orthorhombic O4 Te1 Ti1 [Cmmm, no. 65]
functional: PET-MAD-S 1.6+D3(BJ) (machine-learned potential)
volume: 12 Å³/atom

rhombohedral Ba1 Ni2 Sb2 Ti1 [R3m, no. 160]
functional: PBEsol
DOS near EF (about ±0.2 eV): 0.432 states/eV per atom

tetragonal K1 Mn4 Sn2 [I4/mcm, no. 140]
functional: PBE
ΔEf: 0.2 eV per atom

rhombohedral Mg4 Mn1 O5 [R-3m, no. 166], uniaxial strain ε = -0.8% along [0001]
functional: MACE-MPA-0 (machine-learned potential)
E_strain: 0.548 meV/atom
longitudinal stress in uniaxial tension (+) or compression (−): -2.160 GPa